Calculated properties

1. dissociation of adsorbed NH₃ into adsorbed NH₂ and H on CH₂CHCH₂-precovered Rh(211) (2.8 CH₂CHCH₂ per nm²), A = 1.07 nm²: r²SCAN+rVV10//rev-vdW-DF2 (remark: not checked against measurements; the slab's lower magnetic state isn't used) reaction energy (each species adsorbed separately) -0.15 eV
2. surface reaction AlH(CH₃)₂F* + RuF₄* ⟶ Al(CH₃)₂F* + RuHF₄* on the Al/Ru-terminated RuAl(110) slab: rev-vdW-DF2 (remark: this method puts whole depositions too far uphill) reaction energy (each species adsorbed separately) 0.05 eV
3. decomposition of adsorbed CCCHCHCHCO to adsorbed CHCHCHCC and adsorbed CO on the Ir(100) surface: optB88-vdW//rev-vdW-DF2 (remark: not checked against measurements) reaction energy (each species adsorbed separately) -1.04 eV
4. Pt(CH₃)(cod)* → Pt(CH₃)* + cod* on the Pt(111) surface, cod: 1,5-cyclooctadiene: rev-vdW-DF2 (remark: this method puts whole depositions too far uphill) reaction energy (each species adsorbed separately) 0.07 eV
5. the reaction Al(CH3)I* → AlI* + CH3* on Al-terminated D023-ZrAl3(110): r²SCAN+rVV10//rev-vdW-DF2 (remark: this method puts whole depositions too far uphill) reaction energy (each species adsorbed separately) 0.34 eV